First-principles data

Task: estimate the PBEsol result for Al5 Nb1 Ni1 Ta1 (Pmm2).
Answer: density of states within about 0.2 eV of the Fermi level 0.633 states/eV per atom, shear modulus (Hill average) 82.68 GPa, Young's modulus (Hill average) 207.9 GPa, Poisson's ratio (Hill average) 0.257, longitudinal speed of sound in a polycrystal 6.270 km/s and transverse speed of sound in a polycrystal 3.586 km/s

Task: estimate the HSE06+BSE result for alpha-PbO2-type SnO2 (Pbcn) (-1.5% biaxial strain in the (100) plane).
Answer: reflectance at 589 nm 12.47 % and refractive index at 589 nm 2.092
When unstrained SnO2 (rutile, P42/mnm) is measured, the refractive index is 2.006.